Simulation summary

Calculations on a (11-20) slab of CoPdSi4 (R-3m) (5.8 Å film) with GAM (remark: doubtful: the cell's symmetry or starting geometry may have kept it from a lower structure) yield a mean density of states in a window of roughly ±0.2 eV centred on EF of 0.520 states/eV per atom.

With r2SCAN, we obtain for Y4CTe2 (C2/m) (remark: doubtful: the average over energy may be far from the value at the Fermi level itself, and can even change the other way) a mean density of states in a window of roughly ±0.2 eV centred on EF of 0.523 states/eV per atom.

Calculations on V2In (I4/mmm) with HSE12s yield a mean density of states in a window of roughly ±0.2 eV centred on EF of 0.453 states/eV per atom and a mean Fermi speed of 5.371 10⁵ m/s.

Calculations on a (110) slab of Mg4Sc3Ag (P4/mmm) (4.9 Å film) with HSE06 yield a mean density of states in a window of roughly ±0.2 eV centred on EF of 0.917 states/eV per atom.

With HSE06, we obtain for a (110) slab of Ti3AuAl2 (P4/mmm) (8.0 Å film) a mean density of states in a window of roughly ±0.2 eV centred on EF of 0.766 states/eV per atom.

Calculations on a (100) slab of Pt3Cu4 (I4/mmm) (6.8 Å film) with r2SCAN yield a mean density of states in a window of roughly ±0.2 eV centred on EF of 0.564 states/eV per atom.

With r2SCAN, we obtain for a (100) slab of Ta4Ga2N (Pbam) (10.8 Å film) a mean density of states in a window of roughly ±0.2 eV centred on EF of 0.564 states/eV per atom.

Calculations on a (010) slab of TiSn2 (Fddd) (7.3 Å film) with GAM yield a mean density of states in a window of roughly ±0.2 eV centred on EF of 0.844 states/eV per atom.

Calculations on VSnS2Se2 (Pm) with rev-vdW-DF2 yield a mean density of states in a window of roughly ±0.2 eV centred on EF of 0.456 states/eV per atom, a spin polarisation in the vicinity of the Fermi level of 38.03 % and a maximum local spin moment of 0.684 μ_B.

With BEEF-vdW, we obtain for a (110) slab of Ti3RuPd4 (P4/mmm) (4.5 Å film) a mean density of states in a window of roughly ±0.2 eV centred on EF of 0.852 states/eV per atom.

Calculations on a (10-10) slab of Mg6MnGa2 (P-62m) (6.9 Å film) with r2SCAN (remark: not the ground state) yield a mean density of states in a window of roughly ±0.2 eV centred on EF of 0.505 states/eV per atom, a spin polarisation in the vicinity of the Fermi level of -20.58 % and a maximum local spin moment of 4.318 μ_B.

Calculations on a (10-11) slab of Ta6NbCo6 (R-3m) (8.4 Å film) with PBEsol yield a mean density of states in a window of roughly ±0.2 eV centred on EF of 1.300 states/eV per atom.

With r2SCAN, we obtain for a (001)-oriented film of Nb2W (about 10 Å thick, with Ta for the outermost Nb) a mean density of states in a window of roughly ±0.2 eV centred on EF of 0.866 states/eV per atom.

With r²SCAN+SOC, we obtain for a (100) slab of ZrAsS (Immm) (3.6 Å film) a mean density of states in a window of roughly ±0.2 eV centred on EF of 0.130 states/eV per atom.

Calculations on Ta5Mo3 (P4/mmm) with HSE06 yield a mean density of states in a window of roughly ±0.2 eV centred on EF of 0.812 states/eV per atom.

With PBEsol, we obtain for a (100) slab of MoFeRhNi (I-4m2) (7.3 Å film) a mean density of states in a window of roughly ±0.2 eV centred on EF of 1.003 states/eV per atom, a spin polarisation in the vicinity of the Fermi level of -12.82 % and a maximum local spin moment of 2.744 μ_B.

With PBEsol+SOC, we obtain for inverse Heusler Mn2FeGa (F-43m) (remark: doubtful) a mean density of states in a window of roughly ±0.2 eV centred on EF of 0.970 states/eV per atom, a maximum local spin moment of 2.547 μ_B and a maximum absolute m_orb over all atomic sites of 0.030 μ_B.

With r2SCAN, we obtain for the (110) surface of Hf4CN (I41md) (8.0 Å film) a mean density of states in a window of roughly ±0.2 eV centred on EF of 0.624 states/eV per atom.

With r2SCAN, we obtain for a (001) slab of Ag2Cu (P4/nmm) (11.1 Å film) a mean density of states in a window of roughly ±0.2 eV centred on EF of 0.278 states/eV per atom.

Calculations on a (001) slab of VNbO4 (P2/c) (5.0 Å film) with PBEsol yield a mean density of states in a window of roughly ±0.2 eV centred on EF of 0.244 states/eV per atom, a spin polarisation in the vicinity of the Fermi level of 89.10 % and a maximum local spin moment of 1.271 μ_B.

With PBEsol, we obtain for a (101) slab of NiAuSn4 (P4/mmm) (3.7 Å film) a mean density of states in a window of roughly ±0.2 eV centred on EF of 0.615 states/eV per atom.

Calculations on the (11-20) surface of Mn2Co2SiGe (P-6m2) (7.9 Å film) with HSE06 yield a mean density of states in a window of roughly ±0.2 eV centred on EF of 0.250 states/eV per atom, a spin polarisation in the vicinity of the Fermi level of 10.89 % and a maximum local spin moment of 3.857 μ_B.

With r2SCAN, we obtain for a (10-11) slab of Ta2Nb5 (R-3m) (7.9 Å film) a mean density of states in a window of roughly ±0.2 eV centred on EF of 1.203 states/eV per atom.

With r2SCAN, we obtain for a (001) slab of VIr2Al8 (Immm) (11.1 Å film) a mean density of states in a window of roughly ±0.2 eV centred on EF of 0.423 states/eV per atom.

Calculations on a (100) slab of W3Si4 (I4/mmm) (7.9 Å film) with PBEsol yield a mean density of states in a window of roughly ±0.2 eV centred on EF of 0.562 states/eV per atom.

Calculations on a (101) slab of Hf5Co4Pd (P4/mmm) (9.2 Å film) with PBEsol yield a mean density of states in a window of roughly ±0.2 eV centred on EF of 0.888 states/eV per atom, a spin polarisation in the vicinity of the Fermi level of -6.66 % and a maximum local spin moment of 0.725 μ_B.

With r2SCAN, we obtain for a (010) slab of Zr2VN3 (Immm) (4.5 Å film) a mean density of states in a window of roughly ±0.2 eV centred on EF of 0.439 states/eV per atom, a spin polarisation in the vicinity of the Fermi level of 3.53 % and a maximum local spin moment of 1.559 μ_B.

With HISS, we obtain for the (101) surface of MgPd5Ag4 (P4/mmm) (9.3 Å film) a mean density of states in a window of roughly ±0.2 eV centred on EF of 0.187 states/eV per atom.

Calculations on a (100) slab of NbW4Mo2 (Fmm2) (7.9 Å film) with r²SCAN+SOC yield a mean density of states in a window of roughly ±0.2 eV centred on EF of 0.789 states/eV per atom.

Calculations on Ni4ZnAl3 (P4/mmm) with r2SCAN yield a mean density of states in a window of roughly ±0.2 eV centred on EF of 0.432 states/eV per atom.

With HSE06, we obtain for the (11-20) surface of CrNbCN (R3m) (6.1 Å film) (remark: doubtful: the run may have ended in a false, metastable or unconverged electronic or spin state) a mean density of states in a window of roughly ±0.2 eV centred on EF of 0.216 states/eV per atom, a spin polarisation in the vicinity of the Fermi level of -9.55 % and a maximum local spin moment of 2.162 μ_B.

Calculations on a (110) slab of Sc5PdGa4 (P4/mmm) (7.0 Å film) with HSE06 yield a mean density of states in a window of roughly ±0.2 eV centred on EF of 0.764 states/eV per atom.